Calculated properties

C₁₆H₁₂N₈Se₂ (space group P-1, No. 2) | SOGGA (remark: doubtful) | reciprocal of the direction-averaged inverse hole effective mass 3.728 m0
SO₂Cl₂ (space group Fdd2, No. 43) | HSE06+D3 | cell volume per atom 22.3 Å^3/atom
hafnium zirconium oxide HfZrO₆ (space group Pm, No. 6) | AK13 | electron band mass 1.92 m0
BaLaNiSbO₆ (space group Cm, No. 8) | DFT (PBEsol) (remark: doubtful) | electron band mass 1.72 m0
Co₄PdRu₃ intermetallic (space group P-6m2, No. 187) | DFT (LDA) (remark: not the ground state) | DOS near E_F (about ±0.2 eV) 1.359 states/eV per atom | spin polarization near the Fermi level 6.56 % | largest atomic spin magnetic moment 1.352 μB
Cs₃Rb₃Bi₂ intermetallic (space group P3m1, No. 156), (0001) in-plane biaxial strain of +1.6% | vdW-DF3-opt1 | DOS near E_F (about ±0.2 eV) 0.816 states/eV per atom
potassium mercury bromide KHgBr₃ (space group Pm-3m, No. 221) | DFT (PBEsol) | cell volume per atom 33.2 Å^3/atom
hafnium tantalum tungsten nitride Hf₃Ta₂WN₆ (space group P3m1, No. 156) | rSCAN | reflectance at 589 nm 40.69 % | index of refraction n for 589 nm light 3.108 | extinction coefficient at 589 nm 2.021 | index of refraction n for 193 nm light 2.538 | extinction coefficient at 193 nm 1.574